DFT results

| Compound | Case | Functional | Remark | Isotropic HFCC for ¹³C [MHz] | Axial component b of the carbon-13 hyperfine tensor (A∥ = a + 2b) [MHz] |
|---|---|---|---|---|---|
| 4H-SiC | aluminum-for-silicon substitution, 4H polytype, charge 0, spin 1/2, on the hexagonal site of Si, about C1 symmetry, nucleus: C with 4 Si at 1.89 to 1.90 Å, 6.07 Å from the atom with the most spin | r²SCAN on HSE06 geometries | the cell is far too small for this state; sensitive to the k-mesh; rough, as it's sensitive to the k-mesh; in a test radical the isotropic part was over 25% off the all-electron value | 5.88 | 4.38 |